{"formula": "unmodified molybdenum (110)", "case": "ordered monolayer of the carboxylic acid C12H24O3 (R-COOH → RCOO* + ½ H2, R = 11-hydroxyundecyl)", "xc": "BEEF-vdW on rev-vdW-DF2 geometries", "remark": "this kind of calculation missed its lab check; at one density or more, a carboxylate has bent over, and binds through its carbon too", "surface coverage that minimizes the energy per molecule (out of 3.58, 4.09 and 4.77) [molecules/nm²]": 3.58}